tetragonal Be$_{13}$C$_5$N$_2$ (I$\bar{4}$m2); r2SCAN; average volume per atom 6.8 Å3/atom
monoclinic CoFeSi$_2$O$_6$ (P2$_1$/c); r²SCAN+U; average volume per atom 10.8 Å3/atom